Sc4Ru2ZnGa (11-20) (R-3m), 4.6-Å-thick slab; HSE06; vacuum work function 3.21 eV
Ti2TaSi2 (1 0 0) (P4/mbm), 10.0-Å-thick slab; AM05; vacuum work function 3.73 eV
Ru2CoCuAl2 (1 1 0) (P4/mmm), 8.2-Å-thick slab; HSE06; vacuum work function 4.70 eV
Fe2Sn13 (1 0 0) (P-1), 13.6-Å-thick slab; PBEsol; vacuum work function 4.22 eV
Sc6IrSb2 (10-10) (P-62m), 6.6-Å-thick slab; HSE12; vacuum work function 3.08 eV
Mo5Al3 (0 0 1) (I4/mcm), 6.6-Å-thick slab; PBEsol; vacuum work function 4.72 eV
Zn4Al (R-3m), (10-11) surface, 9.6 Å film; r²SCAN; vacuum work function 4.22 eV
LaPd7As2 (I4/mmm), (100) surface, 8.3 Å film; N12; vacuum work function 3.76 eV
Pd8In (1 1 0) (I4/mmm), 17.6-Å-thick slab; LDA; vacuum work function 5.32 eV
TiNb4Ge3 (1 0 1) (I4/mcm), 9.0-Å-thick slab; HSE06; vacuum work function 4.12 eV
scandium polonide (ScPo) (P63/mmc), (11-20) surface, 4.0-Å-thick slab; r2SCAN+D3(BJ); vacuum work function 3.71 eV
Ti7Cr6 (10-11) (R-3m), 8.2-Å-thick slab; LDA; vacuum work function 3.67 eV
Ir6CoGa5 (0 0 1) (Immm), 6.4-Å-thick slab; r²SCAN (remark: doubtful); vacuum work function 5.05 eV
CaAu2GaAl (1 0 0) (P4/nmm), 4.3-Å-thick slab; PBEsol; vacuum work function 3.79 eV
AgCu2 (P-3m1), (11-20) surface, 4.0 Å film; SG4; vacuum work function 4.27 eV
NiZrP2 (1 0 0) (P4/nmm), 7.2-Å-thick slab; r²SCAN; vacuum work function 4.58 eV
Ca2LaAg2Ge2 (11-20) (R-3m), 9.1-Å-thick slab; HSE06; vacuum work function 3.07 eV
RuNi5Al6 (Cmmm), (010) surface, 18.4 Å film; r²SCAN; vacuum work function 4.90 eV
ScZrGe4 (0 1 0) (Amm2), 7.6-Å-thick slab; PBEsol; vacuum work function 4.34 eV
RuSn4 (Ccce), (110) surface, 8.2 Å film; PBEsol; vacuum work function 4.39 eV
Ca2Pd2Bi (C2/c), (010) surface, 8.5 Å film; PBEsol; vacuum work function 3.54 eV
Ti2RuSi2, (100) film, about 9 Å thick (on the ordered crystal's own axes), with V for the outermost Ti; MS1; vacuum work function 4.67 eV
Sc2HfIn3 (P4/mmm), (101) surface, 9.2 Å film; rev-vdW-DF2; vacuum work function 3.79 eV
V2Pd5 (C2/c), (001) surface, 10.4 Å film; HSE06 (remark: doubtful); vacuum work function 4.30 eV